- ordered GaAlSe₀.₅S₂.₅ in Pmc2₁: optB86b-vdW enthalpy of formation -0.90 eV/atom
- diamond (C) with 10^20.1 cm⁻³ of boron incorporated during growth at 1700 °C: HSE (25% exact exchange, 33% in cubic BN) defect energies in mass action (remark: an upper limit) log₁₀(compensating charge density/cm⁻³) 12
- TiV₂C in I4/mmm: r2SCAN+rVV10 maximum atomic magnetic moment μ_max 0.34 Bohr magnetons, saturation magnetic polarisation Js 0.08 T, magnitude of the spin polarization at the Fermi level 0.0 %, magnetic energy difference ΔE = E_other − EFM (lowest-energy other order) 4 meV per magnetic atom
- YAlSi in Cmcm, (001) surface: r²SCAN surface energy per unit area 1.26 J/m^2